Q: What does PBEsol on r2SCAN+rVV10 geometries give for SrZrO3 (perovskite) with vacancy concentrations of 1/8 V_Zr and 2/8 V_O per formula unit (lowest-energy config. found, stress = 0, SG P1, pseudocubic a ≤ b ≤ c) (remark: not checked against measurements; the perovskite cell is partly reconstructed)?
A: The mean Born effective charge of O along a is -2.58 e, the mean Born effective charge of O along b is -2.55 e and the mean Born effective charge of O along c is -2.50 e.